Calculated properties

Within rev-vdW-DF2, the band of the Si-O stretch of OH bonded to Hf and Si (one mode per cell) at the reacting site before the step O-Hf(OMe)3* + H2S → O-Hf(OMe)2(SH)* + MeOH (earlier: Hf(OMe)4 monomer binds at O-H and loses OMe as MeOH) on (101)-oriented alpha-cristobalite SiO2 with 4.9 Q3 Si-OH surface sites per nm² (1.6 nm² cell) (remark: not checked against measurements) is found to have an IR band intensity per simulation cell (electric field along the surface normal) of 57 km/mol.

The band of the umbrella of CH3 bonded to C (mixed with the antisymmetric deformation of CH3 bonded to C; 5 modes per cell) at the reacting site after the step Cu(acac)2 → Cu(acac)* + acac* on Ru(0001) (clean) (1.0 nm² cell) was studied in r²SCAN+rVV10 (remark: not checked against measurements; the product may have lower forms), where its IR band intensity per simulation cell (electric field along the surface normal) equals 18 km/mol.

The band of the symmetric Mo-C stretch of C bonded to two C and two Mo (mixed with the symmetric Mo-C stretch of CH bonded to two C and two Mo; skeletal bend at CH bonded to two C and two Mo; one mode per cell) at the reacting site after the step C5H5* → C5H4* + H* (earlier: Cp is adsorbed alone) on Mo(110) (clean) (1.1 nm² cell) was studied in r²SCAN+rVV10 (remark: not checked against measurements; the product may have lower forms), where its IR band intensity per simulation cell (electric field along the surface normal) equals 0.5 km/mol.

Within PBEsol, the band of the Mo-O stretch of O bonded to Hf and Mo (one mode per cell) at the reacting site after the step O-H* + MoO2Cl2 → O-MoO2Cl* + HCl on HfO2(001) (monoclinic, hydroxylated, 7.6 bridging OH/nm²) (1.1 nm² cell) (remark: not checked against measurements; the product may have lower forms) is found to have an IR band intensity per simulation cell (electric field along the surface normal) of 24 km/mol.

The band of the symmetric Ge-H stretch of GeH2 bonded to two Ge (one mode per cell) at the reacting site after the step Ge2H6(g) → Ge2H5* + H* (at the two atoms of one dimer (bare Ge and bare Ge)) on bare Si(001) slab with the (2×1) reconstruction (2.4 nm² cell) was studied in PBEsol (remark: not checked against measurements; the product may have lower forms), where its IR band intensity per simulation cell (electric field along the surface normal) equals 21 km/mol.

The band of the N-H stretch of weakly hydrogen-bonded NH bonded to two Si (2 modes per cell) at the reacting site after the step N-H* + N-Hf(NH2)3* → (N)2Hf(NH2)2* + NH3 (earlier: HfCl4 binds at N-H and loses Cl as HCl, then NH3 replaces the grafted group's Cl with NH2, releasing HCl (three times)) on β-Si3N4(0001) with surface densities of 6.0 nm⁻² for NH2 and 6.0 nm⁻² for NH (1.5 nm² cell) was studied in r²SCAN+rVV10 (remark: not checked against measurements; the product may have lower forms), where its IR band intensity per simulation cell (electric field along the surface normal) equals 26 km/mol.

Within PBEsol, the band of the bend of OH bonded to two Zn (the lower in wavenumber of 2 such; one mode per cell) at the reacting site after the step O-H* + SiH3(NiPr2) → O-SiH3* + HNiPr2 on amorphous InGaZnO4 with 6.9 OH per nm² (1.2 nm² cell) (remark: not checked against measurements; one small patch, and a learned potential made the glass; the product may have lower forms; less sure, as it couples to atoms that were held; rough, from few k-points) is found to have an absolute IR intensity A per cell (E ∥ surface, both directions summed) of 160 km/mol.

Within rev-vdW-DF2, the band of the rock of CH3 bonded to Si and W (the lower in wavenumber of 2 such; 3 modes per cell) at the reacting site after the step SiMe3(NMe2) → SiMe3* + NMe2* on W(110) (clean) (1.1 nm² cell) (remark: not checked against measurements; the product may have lower forms) is found to have an IR band intensity per simulation cell (electric field along the surface normal) of 0.2 km/mol.

The band of the antisymmetric Ta-N stretch of NH bonded to three Ta (mixed with the skeletal bend at NH bonded to three Ta; the higher in wavenumber of 2 such; 7 modes per cell) on θ-TaN(0001), with a full layer of NH in the places of the next N (0.9 nm² cell) was studied in r²SCAN+rVV10 (remark: not checked against measurements; an idealized termination), where its IR band intensity per simulation cell (electric field along the surface normal) equals 0.0 km/mol.

The band of the Ir-F stretch of F bonded to Ir (one mode per cell) at the reacting site after the step MoF6 → MoF5* + F* on bare Ir(111) (1.0 nm² cell) was studied in PBEsol (remark: not checked against measurements; the product may have lower forms), where its IR band intensity per simulation cell (electric field along the surface normal) equals 7.4 km/mol.

Within PBEsol, the band of the scissor of NH2 bonded to N and Rh (one mode per cell) at the reacting site after the step N2H4 → NHNH2* + H* (N2H4 dissociates at a bond to H) on Rh(111) (clean) (1.0 nm² cell) (remark: not checked against measurements; the product may have lower forms) is found to have an IR band intensity per simulation cell (electric field along the surface normal) of 19 km/mol.

The band of the bend of GeH bonded to three Ge (6 modes per cell) at the reacting site before the step Ge-H* + MoO2Cl2 → Ge-MoO2Cl* + HCl on Ge(100)-(2×1)-H phase with all dimers doubly occupied as H–Ge–Ge–H (1.3 nm² cell) was studied in rev-vdW-DF2 (remark: not checked against measurements), where its IR band intensity per simulation cell (electric field along the surface normal) equals 0.8 km/mol.